{"compound": "protolytic elimination of HCl from Pt(CH3O)Cl(CO)2 + CH3OH to form Pt(CH3O)2(CO)2 in the gas phase", "method": "ωB97X-D3(BJ)", "new Pt–O bond length in the first product [Å]": 1.95, "BO_Mayer(Pt–O) of the new bond in product 1": 0.74, "charge on Pt in the first product from Hirshfeld population analysis [e]": 0.41, "length of the newly formed H–Cl bond in the second product [Å]": 1.28, "Mayer bond order between the newly bonded H and Cl atoms in the second product": 0.99}
{"compound": "gas-phase oxygen atom transfer (OAT) reaction of PtCl2(CO)2 with N2O forming PtOCl2(CO)2 and N2", "method": "ωB97X-D3(BJ)", "remark": "a species has a lower, rearranged form", "new Pt–O bond length in the first product [Å]": 1.90, "BO_Mayer(Pt–O) of the new bond in product 1": 0.93, "charge on Pt in the first product from Hirshfeld population analysis [e]": 0.44}
{"compound": "intermediate of the gas-phase ligand exchange Pt(acac)2 + SiH(CH3)3 → PtH(acac) + Si(CH3)3(OC(CH3)(CHC(CH3)(O)))", "system": "singlet, whose only reacting bonds are the old Pt-O and the new Pt-H; acac: acetylacetonate", "method": "ωB97X-D3(BJ)", "Pt–O separation for the bond that undergoes scission in the reaction [Å]": 1.99, "MBO(Pt–O) for the bond broken during the reaction": 0.81, "Si–H separation for the bond that undergoes scission in the reaction [Å]": 2.59, "MBO(Si–H) for the bond broken during the reaction": 0.08, "Pt-H bond distance (bond that forms during the reaction) [Å]": 1.54, "Mayer bond index of the Pt-H bond that the reaction creates": 0.88}